Computed values

Task: estimate the HSE06 on r2SCAN+rVV10 geometries result for perovskite BaTiO₃ with 2 Ba replaced by Na and 2 Ti by Nb in a supercell of 8 formula units (stress-free monoclinic Cm structure, one SQS configuration) (remark: not checked against measurements).
Answer: computed band gap 3.52 eV

Task: estimate the HSE06 on r2SCAN+rVV10 geometries result for layered hexagonal (held flat) AlN with Ga on 4.17% of the cation sites and Lu on 4.17% of the cation sites (stress-free, one quasi-random Al44Ga2Lu2N48 cell) (remark: this method missed its lab check).
Answer: computed band gap (counting any defect levels) 4.34 eV

Q: What does HSE06 on r2SCAN+rVV10 geometries give for polar Pca2₁ HfO₂ containing La on 6.25% of cation sites together with compensating O-site vacancies on 1.56% of O sites (Hf₃₀La₂O₆₃ SQS (one configuration), (111) film strained biaxially by +2%, collective polarization reversal, o-t-o path) (remark: the tetragonal structure is distorted)?
A: The computed band gap (at the transition state) is 4.96 eV.

Q: What does r2SCAN+rVV10 give for zinc blende ZnO with Ce on 2.08% of the cation sites and compensating vacancies on 2.08% of the cation sites (stress-free, one quasi-random Zn46CeO48 cell) (remark: the same calculation in HSE06 missed its lab check)?
A: The computed band gap (counting any defect levels) is 1.24 eV.